Computed values

compound & symmetry & system & method & result \\
\hline
Hf5Zr3N8 & #8 & [010] axis strained uniaxially by -1% & PBEsol & maximum first-shell bond length around zirconium 2.304 Å; average transverse strain 0.287 % \\
TaSiCSn & #25 & [001] axis strained uniaxially by -0.5% & PBE & mean atomic volume 17.0 Å³ per atom \\
Ga5AlSb6 & #8 & +1.8% shear deformation between [010] and [100] & PBEsol & E(ε) − E(0) 0.723 meV atom⁻¹; shear stress τ 0.447 GPa \\
BaPd2Sb2 & #123 & - & LDA (VWN) & electronic density of states near the Fermi level (within about 0.2 eV) 0.402 states/eV per atom \\